DFT results

IrNi3Si4 (R3) was studied in PBEsol, where its formation energy equals -0.55 eV/atom.
CdZnO2 (R3m) was studied in PBE (remark: doubtful: the gap is so narrow that the bands may be crossed or inverted), where its calculated smallest direct gap equals 0.047 eV.